First-principles data

α-cristobalite SiO2(101) with 4.9 single silanols per nm², reaction O-H* + Ti(OtBu)4 → O-Ti(OtBu)3* + tBuOH (first ligand exchange), 1.63 nm² cell | rev-vdW-DF2//r2SCAN+rVV10 (remark: r2SCAN+rVV10 missed its lab check on barriers) | activation barrier (from the adsorbed state): 0.52 eV | transition-state energy (relative to the separated reactants): -0.69 eV | reverse barrier (from the adsorbed products): 0.11 eV | overall barrier (largest rise from any state to a later one, desorption included): 0.52 eV
Si(100)-(2×1), with one Br on each dimer atom, etch step (*Si)2(*SiBr)SiBr + H(g) → (*Si)(*SiBr)SiHBr + *Si• (H• breaking the Si-Si back bond), 1.18 nm² cell | RPBE//r2SCAN+rVV10 (remark: r2SCAN+rVV10 missed its lab check on barriers; semilocal DFT tends to lower or remove radicals' barriers; the saddle may be that of another motion) | activation barrier (from the adsorbed state): 0.14 eV | transition-state energy (relative to the separated reactants): 0.22 eV | reverse barrier: 0.72 eV | overall barrier (largest rise from any state to a later one): 0.22 eV
(2×1)-reconstructed Ge(100) surface with each dimer atom capped by a single Cl, etch step (*Ge)2GeCl2 + HF(g) → (*Ge)GeCl2F + *GeH (HF breaking the Ge-Ge back bond; once the site has reacted with 1 Cl2), A_cell = 1.28 nm² | RPBE//r2SCAN+rVV10 (remark: r2SCAN+rVV10 missed its lab check on barriers; includes the strain of a crowded layer) | activation barrier (from the adsorbed state): 0.47 eV | transition-state energy (relative to the separated reactants): 0.66 eV | reverse barrier: 0.81 eV | overall barrier (largest rise from any state to a later one): 0.66 eV
amorphous Si3N4 with 4.3 NH2 and 4.3 NH per nm², etch step (*N)2(*NH)Si(NH2) + HF(g) → (*N)2(*NH)SiF + NH3(g) (HF replacing NH2), at the Si that starts bonded to N at 1.71, N at 1.71, N at 1.81 and N at 1.85 Å, whose 1.71 Å bond breaks, 1.16 nm² cell | RPBE//r2SCAN+rVV10 (remark: r2SCAN+rVV10 missed its lab check on barriers; a proton is already shared or passed in the adsorbed state; its edge-sharing tetrahedra may be unusually reactive; one patch of a glass that a learned potential made; one site of one small amorphous model; other bonds change too; the surface is metastable, as it has a lower form) | activation barrier (from the adsorbed state): 1.06 eV